DFT results

| Crystal | Space group | Method | Enthalpy of formation [eV/atom] |
|---|---|---|---|
| Ti₂HfC | P6₃/mmc | hybrid DFT (HSE06) | -0.5 |